* orthorhombic AlCu5Hg2 (Fmmm): r2SCAN+D3(BJ)+SOC electronic density of states near the Fermi level (within about 0.4 eV) 0.238 states/eV per atom
* rhombohedral La3O3Se (R-3): SevenNet-l3i5 (machine-learned potential) formation energy per atom -3.07 eV/atom
* rhombohedral Bi3SbTe4Y8 (R-3m), neutral B interstitial defect (B(i)), periodic cell with 32 atoms: SOGGA11 electronic density of states near the Fermi level (within about 0.4 eV) 0.394 states/eV per atom
* cubic CuRhV6 (Pm-3): TM electronic density of states near the Fermi level (within about 0.4 eV) 1.055 states/eV per atom
* ScCuIn (P63/mmc), neutral In vacancy, 36-atom cell, from the pure elements: PBEsol E_form 2.32 eV
* orthorhombic Al2GeMn (Cmcm), (001) facet, slab thickness = 11.8 Å: HSE12 electronic density of states near the Fermi level (within about 0.2 eV) 0.303 states/eV per atom, spin polarization near the Fermi level -15.98 %, largest local magnetic moment (spin contribution) 3.332 μB
* orthorhombic Co2CuF8Sr (Cmmm), (010) facet, slab thickness = 10.8 Å: LDA (VWN) (remark: doubtful: it includes the strain energy of another functional's geometry) surface energy 0.36 J/m²
* tetragonal C2FeSc (P4/nmm), (100) facet, slab thickness = 8.3 Å: HSE06 electronic density of states near the Fermi level (within about 0.2 eV) 0.164 states/eV per atom, spin polarization near the Fermi level -8.39 %, largest local magnetic moment (spin contribution) 3.053 μB
* tetragonal tungsten trioxide (P4/nmm): PET-OMAD-S (machine-learned potential) bulk modulus K 173 GPa; vs experiment: WO3 (P21/c): bulk modulus 27 GPa
* orthorhombic Al3Cu12Ti (Fmm2): r²SCAN mass density 7.588 g/cm3, average nearest-neighbor distance ⟨d_NN⟩ 2.529 Å, lattice parameter a 8.433 Å, unit-cell parameter b 10.22 Å, cell parameter along the c axis 9.054 Å, mean bond length at the Ti site for 12-fold coordination 2.611 Å
* Sr2SnO4 (P42/ncm), Ta substituting for Sn, 1 in 4: HSE06 (remark: doubtful: it includes the strain energy of another functional's geometry) substitutional energy -2.48 eV
* rhombohedral As8Hf3Y5 (R-3m), Ge at the As position (Ge(As)) (next to 3 Hf and 3 Y), 1 out of 16: PBEsol substitutional energy 0.91 eV